At the r²SCAN+rVV10 level, the etch step (*O)2SiF2 + CH2F2(g) → (*O)SiF3 + *OCH2F (CH2F2 breaking the Si-O back bond) on (0001)-oriented α-quartz (SiO2) with 9.7 × 10¹⁴ geminal surface hydroxyls per cm² (1.44 nm² cell) shows a Si-F distance at the transition state (a bond that the reaction forms) of 1.73 Å, a O-C distance at the transition state (a bond that the reaction forms) of 2.25 Å, a scissile F–C bond length in the transition structure of 2.51 Å and a scissile Si–O bond length in the transition structure of 1.71 Å.